First-principles data

Compound; Case; Theory; Remark; Segregation energy from its most stable site in bulk Ir (negative if bound) (most stable site) [eV]
hydrogen-containing Σ = 3 (111)[1-10] symmetrical tilt (coherent twin) boundary in face-centred cubic Ir; 1.3 solute atoms/nm²; DFT (PBEsol); "the same calculation in r2SCAN missed its lab check; the solute's site lies off the boundary plane"; 0.00